Simulation summary

Task: estimate the HSE06@PBE result for a two-dimensional structure of InGa2Al3Te6 (remark: doubtful).
Answer: electron affinity (EA) 3.13 eV

Q: What does GGA-PBEsol give for TiMoW2Ge8 in Pm?
A: The ΔEf is -0.18 eV atom⁻¹.